| Compound | System | Method | Remark | Result |
|---|---|---|---|---|
| pristine ruthenium (0001) substrate | C atom (in C9H9O3Ru; bonded to 3 C and Ru, and to Ru of the surface) of the adsorbed product of the step Ru(dmbd)(CO)3 → C9H9O3Ru* + H* (Ru(dmbd)(CO)3 dissociates at a C-H bond of one of the diene's methyls; dmbd = 2,3-dimethylbutadiene), surface coverage 0.99 nm⁻² | RPBE ΔSCF on r²SCAN+rVV10 geometries | not checked against measurements; the product may have lower forms | core-level C 1s binding-energy shift (relative to C bonded to 3 C and Ru in gaseous Ru(dmbd)(CO)3, after adding the adsorbate-free surface's work function) -1.01 eV |
| SiO$_{2}$(101) (α-cristobalite, OSiMe3: 2.4 nm⁻², OH: 2.4 nm⁻²) | C atom (in C2H4O; bonded to 3 H and C) of reacted MeCHO (turned into C3H7O (with CH3 from the slab, on Si)), surface coverage 0.61 nm⁻² | r²SCAN ΔSCF on r²SCAN+rVV10 geometries | not checked against measurements; one of several forms of this termination; other products may be lower | core-level C 1s binding-energy shift (relative to C bonded to 3 H and C in gaseous MeCHO) -1.54 eV; initial-state part of the C 1s shift (relative to C bonded to 3 H and C in gaseous MeCHO) -0.51 eV; final-state (screening) part of the C 1s shift (relative to C bonded to 3 H and C in gaseous MeCHO) -1.03 eV |
| clean monoclinic HfO$_{2}$(-111) surface | C atom (bonded to 3 H and In, and to Hf of the surface) of intact adsorbed InMe3, surface coverage 0.76 nm⁻² | HSE06 ΔSCF on r²SCAN+rVV10 geometries | not checked against measurements | E$_{B}$(C 1s) − E$_{B}$(C 1s, C bonded to 3 H and In in gas-phase InMe3) -0.76 eV |
| 4H-carborundum | Cu interstitial, 4H polytype, charge +1, atom: C with 4 Si at 1.85 to 1.99 Å and 1 Cu at 1.96 Å, 2.0 Å from the defect | PBEsol ΔSCF on r²SCAN geometries | such values missed their lab check | C 1s core-level shift relative to the same site in the perfect crystal 0.85 eV; ΔE$_{B}$(C 1s) relative to the perfect-crystal C site average 0.87 eV |
| SiO$_{2}$ on the {0001} faces of 4H-SiC | added C atom (bonded to 4 C at 1.66 to 1.67 Å; 6.4 Å into the 4H-SiC from the interface at the C face (000-1) of 4H-SiC) at C on Si's site (charge 0; 6.4 Å into the 4H-SiC from the interface at the C face (000-1) of 4H-SiC) in a stack | r²SCAN ΔSCF on HSE06 geometries | atoms' shifts narrowly missed their lab check; one small model of the interface | C 1s binding energy shift with respect to the average in the interior of defect-free 4H-SiC 3.39 eV |
| Si(100)-(2×1), with one F on each dimer atom | C atom (in C7H5CoO2; bonded to O and Co, and to Si of the surface) of reacted CoCp(CO)2 (inserted into a surface Si-Si bond), coverage 0.85 per nm² | HSE06 ΔSCF on r²SCAN+rVV10 geometries | not checked against measurements; other products may be lower | core-level C 1s binding-energy shift (relative to C bonded to O and Co in gaseous CoCp(CO)2) -2.44 eV |
| pristine rhodium (111) substrate | C atom (bonded to 3 H and N; one of 6 alike) of intact adsorbed SiH(NMe2)3, surface coverage 1.01 nm⁻² | r²SCAN ΔSCF on r²SCAN+rVV10 geometries | not checked against measurements; partly dissociated, with a bond stretched by over 18%; at best metastable, as a reacted form is lower | C 1s CLS (ref.: C bonded to 3 H and N in SiH(NMe2)3 gas, WF of adsorbate-free surface added) -1.06 eV; initial-state part of the C 1s shift (relative to C bonded to 3 H and N in gaseous SiH(NMe2)3, after adding the adsorbate-free surface's work function) 1.36 eV; final-state (screening) part of the C 1s shift (relative to C bonded to 3 H and N in gaseous SiH(NMe2)3, after adding the adsorbate-free surface's work function) -2.42 eV |
| pristine iridium (111) substrate | C atom (in C2H6Ga; bonded to 3 H and Ga; one of 2 alike) of the adsorbed product of the step GaMe3 → GaMe2* + Me*, surface coverage 0.98 nm⁻² | PBEsol ΔSCF on r²SCAN+rVV10 geometries | not checked against measurements; the product may have lower forms | C 1s CLS (ref.: C bonded to 3 H and Ga in GaMe3 gas, WF of adsorbate-free surface added) -1.26 eV |
| pristine cobalt (0001) substrate | C atom (in C2H5S; bonded to 2 H, C and S) of the adsorbed product of the step EtSH → SEt* + H* (EtSH dissociates at a bond to H), surface coverage 1.19 nm⁻² | RPBE ΔSCF on r²SCAN+rVV10 geometries | not checked against measurements; the product may have lower forms | core-level C 1s binding-energy shift (relative to C bonded to 2 H, C and S in gaseous EtSH, after adding the adsorbate-free surface's work function) -1.89 eV |
| Si0.5Ge0.5(100)-(2×1), with one H on each dimer atom | C atom (in C9H24HfN3; bonded to 2 H, N and C; one of 3 alike) of the adsorbed product of the step Si-H* + Hf(NEtMe)4 → Si-Hf(NEtMe)3* + HNEtMe, coverage 0.82 per nm² | r²SCAN ΔSCF on r²SCAN+rVV10 geometries | not checked against measurements; one random arrangement of the alloy; the product may have lower forms | carbon 1s core-electron binding energy shift (ΔCEBE) from C bonded to 2 H, N and C in gaseous tetrakis(ethylmethylamino)hafnium 0.01 eV; initial-state part of the C 1s shift (relative to C bonded to 2 H, N and C in gaseous Hf(NEtMe)4) 1.00 eV; final-state (screening) part of the C 1s shift (relative to C bonded to 2 H, N and C in gaseous Hf(NEtMe)4) -0.99 eV |
| bare Pt(111) | C atom (in C5H5Ru; bonded to H, 2 C and Ru; one of 5 alike) of the adsorbed product of the step RuCp2 → Ru(C5H5)* + C5H5*, coverage 0.94 per nm² | r²SCAN ΔSCF on r²SCAN+rVV10 geometries | not checked against measurements; the program warned about the relaxation's electronic state; the product may have lower forms | work-function-corrected C 1s BE shift (adsorbate-free surface Φ added) relative to C bonded to H, 2 C and Ru in gas-phase Ru(C5H5)2 0.11 eV; initial-state part of the C 1s shift (relative to C bonded to H, 2 C and Ru in gaseous RuCp2, after adding the adsorbate-free surface's work function) 2.31 eV; final-state (screening) part of the C 1s shift (relative to C bonded to H, 2 C and Ru in gaseous RuCp2, after adding the adsorbate-free surface's work function) -2.20 eV |
| amorphous Si$_{3}$N$_{4}$ (NH$_{2}$: 4.3 nm⁻², NH: 4.3 nm⁻²) | C atom (in C9H10O2Ru; bonded to O and Ru) of reacted RuCpEt(CO)2 (inserted into a surface Si-N bond), surface coverage 0.86 nm⁻² | r²SCAN ΔSCF on r²SCAN+rVV10 geometries | not checked against measurements; one small patch, and a learned potential made the glass; the surface is metastable, as it has a lower form; other products may be lower | core-level C 1s binding-energy shift (relative to C bonded to O and Ru in gaseous RuCpEt(CO)2) -2.65 eV; initial-state part of the C 1s shift (relative to C bonded to O and Ru in gaseous RuCpEt(CO)2) -1.54 eV; final-state (screening) part of the C 1s shift (relative to C bonded to O and Ru in gaseous RuCpEt(CO)2) -1.11 eV |
| pristine copper (111) substrate | C atom (bonded to 3 H and C; one of 2 alike) of intact adsorbed acetone, surface coverage 1.14 nm⁻² | RPBE ΔSCF on r²SCAN+rVV10 geometries | not checked against measurements | core-level C 1s binding-energy shift (relative to C bonded to 3 H and C in gaseous acetone, after adding the adsorbate-free surface's work function) -1.26 eV |
| bare RuAl(110) | C atom (in C2H5; bonded to 3 H and C, and to Ru of the surface) of reacted ZnEt2 (split into C2H5Zn (on Ru) and C2H5 (on Ru)), coverage 1.00 per nm² | r²SCAN ΔSCF on r²SCAN+rVV10 geometries | not checked against measurements; other products may be lower | ΔE$_{B}$(C 1s) relative to C bonded to 3 H and C in ZnEt2(g), after adding the adsorbate-free surface's work function Φ -0.50 eV; initial-state part of the C 1s shift (relative to C bonded to 3 H and C in gaseous ZnEt2, after adding the adsorbate-free surface's work function) 2.37 eV; final-state (screening) part of the C 1s shift (relative to C bonded to 3 H and C in gaseous ZnEt2, after adding the adsorbate-free surface's work function) -2.87 eV |
| O-covered Mo(110) (0.50 ML, threefold sites, 2×1) | C atom (in C4H9S; bonded to 2 H, C and S) of reacted BuSH (split into C4H9S (on Mo) and H (on Mo)), surface coverage 0.89 nm⁻² | RPBE ΔSCF on r²SCAN+rVV10 geometries | not checked against measurements; other products may be lower | core-level C 1s binding-energy shift (relative to C bonded to 2 H, C and S in gaseous BuSH, after adding the adsorbate-free surface's work function) -1.68 eV |
| bare TiN(100) | C atom (bonded to 3 H and Al) of intact adsorbed AlMe3, coverage 0.86 per nm² | PBEsol ΔSCF on r²SCAN+rVV10 geometries | not checked against measurements; the hole is probably overscreened in this small cell | C 1s binding energy shift relative to C bonded to 3 H and Al in gas-phase trimethylaluminum, with the work function of the adsorbate-free surface added -2.35 eV |